Simulation summary

## amorphous InGaZnO₄, Zn atom (bonded to 4 O; 3.88 Å from the defect) (the higher in shift of 2 such) at an O vacancy holding one H (charge -1; as H on metal; the missing O was bonded to 1 In and 3 Ga; nearest metals Ga at 2.0 Å, Ga at 2.2 Å, Ga at 2.5 Å, In at 2.5 Å and In at 2.9 Å)
r2SCAN meta-GGA results
remark: not checked against measurements; a learned potential made the glass; metals trap two of the electrons, and in HSE06 such forms are almost never as stable as charge +1; without the cell's charged background, about 0.2 eV higher per unit of positive charge; with the core hole its sign may differ
initial-state Zn 1s core-level binding energy shift relative to the Zn average in the defect-free film: 0.10 eV
Zn 1s BE shift (initial state only, same atom, defective minus pristine): -0.01 eV